compound & space group & case & method & remark & substitution energy [eV] \\
\hline
CdHg2Te3 & No. 156 & I_Te (next to 4 Hg), 1 of 12 replaced & DFT-r2SCAN & - & 0.18 \\
NaBeAs & No. 194 & B_Be, 1 of 8 replaced & DFT-PBEsol & doubtful: it includes the strain energy of another functional's geometry & 1.91 \\
W2B & No. 140 & Ta_W, 1 of 16 replaced & DFT-r2SCAN & - & -0.61 \\
ordered In1.5Ga0.5S3 & No. 146 & Hg_In (site 3 of 3), 1 of 9 replaced & DFT-PBEsol & - & 2.15 \\
ordered CuSe0.5Te0.5 & No. 25 & Ga_Cu (8-fold site), 1 of 16 replaced & DFT-r2SCAN & doubtful: it includes the strain energy of another functional's geometry & -0.84 \\
ordered W0.5Mo0.5S0.5Se1.5 & No. 156 & Sb_W (next to 3 S and 3 Se), 1 of 6 replaced & PBE+D3(BJ) & - & 4.41 \\
calcite-type GaBO3 & - & Si_Ga, 1 of 8 replaced & rVV10 & doubtful: it includes the strain energy of another functional's geometry & 0.89 \\
CuAu-I ordered InGaAs2 & P-4m2 & Zn substituting for Ga, 1 in 8 & PET-OMAD-S (machine-learned potential) & - & 0.42 \\
SnPtS4 & No. 156 & Bi_Pt, 1 of 4 replaced & DFT-PBE & doubtful: it includes the strain energy of another functional's geometry & 1.52 \\
Na4HgP2 & No. 166 & Sn_P, 1 of 8 replaced & PET-OMat-S (machine-learned potential) & - & 1.30 \\
Rh & - & Cu_Rh, 1 of 27 replaced & PET-OMAD-S (machine-learned potential) & - & 0.34 \\
MoSTe & P-3m1 & N substituting for S, under -0.8% of biaxial strain in the (0001) plane (on the ordered crystal's own axes), 1 in 8 & DFT (LDA) & doubtful: it includes the strain energy of another functional's geometry & 1.40 \\
alpha-Al2O3 & - & Ti_Al, 1 of 16 replaced & DFT (LDA) & doubtful: it includes the strain energy of another functional's geometry & 1.62 \\
Au3AsS3 & No. 161 & Pb_As, 1 of 4 replaced & PET-OMat-S (machine-learned potential) & - & -0.36 \\
cubic Ag2O & No. 224 & F_O, 1 of 8 replaced & SevenNet-l3i5 (machine-learned potential) & - & -0.36 \\
ordered BeAl1.5Ga0.5O4 & No. 6 & Ge_Al (site 2 of 3), 1 of 9 replaced & optB88-vdW & doubtful: it includes the strain energy of another functional's geometry & 6.06 \\
Cu2HgBr4 & No. 121 & Ag_Hg, 1 of 5 replaced & MACE-MPA-0 (machine-learned potential) & - & -0.08 \\
β-BaZrP2O8 & - & Ge_P, 1 of 6 replaced & DFT-PBE & doubtful: it includes the strain energy of another functional's geometry & 4.96 \\
wurtzite GaN & P63mc & Al substituting for Ga, 1 in 18 & DFT-PBEsol & - & -1.75 \\
Cd3SSe2 & No. 8 & As_S (site 1 of 2), 1 of 6 replaced & DFT (LDA) & doubtful: it includes the strain energy of another functional's geometry & 2.33 \\
WSnS2Se2 & No. 156 & vanadium-on-tungsten substitution, 1 of 4 replaced & PET-OMAD-S (machine-learned potential) & doubtful: it includes the strain energy of another functional's geometry & -0.54 \\
ordered PbS0.75Se0.25 & No. 123 & P_S (site 1 of 2), 1 of 12 replaced & DFT (LDA) & doubtful: it includes the strain energy of another functional's geometry & 1.78 \\
InGaAlP3 & No. 44 & Si_P (next to 2 Al and 2 In), 1 of 15 replaced & DFT-PBEsol & - & 2.15 \\
HfZr2N3 & No. 164 & Ta_Zr, 1 of 8 replaced & DFT-r2SCAN & - & 2.01 \\